Calculations on B on the Si site at the (103)[010] symmetric tilt grain boundary in C11b MoSi$_2$ (one solute atom per 0.99 nm²) with RPBE (remark: not checked against measurements) yield a segregation energy from a substitutional site in bulk MoSi2 (negative if bound) (most stable site) of -0.33 eV. Calculations on a metal with a share of the trapped electrons at an O vacancy holding one H (charge -1; with two electrons trapped on metals) in amorphous In-Zn oxide (In:Zn = 5:1) with DFT (r2SCAN) (remark: such values missed their lab check, which had only other elements; a learned potential made the glass; most sites may ionize in a larger cell; some sites aren't minima in HSE06; most sites are probably less stable than at charge +1) yield a size of the quadrupole coupling C_Q of ¹¹⁵In (mean over 21 sites where that is In) of 243 MHz, a size of the quadrupole coupling C_Q of ¹¹⁵In (lowest of 21 sites where that is In) of 156 MHz, a size of the quadrupole coupling C_Q of ¹¹⁵In (highest of 21 sites where that is In) of 416 MHz, a scatter (1σ) of the size of the quadrupole coupling C_Q of ¹¹⁵In (over 21 sites where that is In) of 68 MHz, a size of the quadrupole coupling C_Q of ¹¹⁵In (mean over the 5 sites where it's bonded to 3 O) of 289 MHz and a size of the quadrupole coupling C_Q of ¹¹⁵In (mean over the 12 sites where it's bonded to 4 O) of 215 MHz. Calculations on the neutral complex [Cu(C$_8$H$_4$O$_4$)(H$_2$O)$_4$] in water (square pyramidal, doublet, ligand bound by 1 carboxyl O; ligand, in any protonation state: phthalate) with ωB97M-V/SMD//B3LYP-D4 with 12 explicit outer waters yield a total intrinsic atomic orbital charge on the outer waters of 0.05 e. With DD-PBE0 on HSE06 geometries, we obtain for B on Al's site next to B on Al's site in wurtzite AlN (space group P63mc) (charge +1, spin 1/2, about C1 symmetry, nucleus: Al with 4 N at 1.87 to 1.94 Å, 1.94 Å from the atom with the most spin) (remark: the isotropic part lacks core polarization) an isotropic ²⁷Al hyperfine coupling a of -27.1 MHz and an axial ²⁷Al hyperfine coupling b (A∥ = a + 2b) of 0.84 MHz.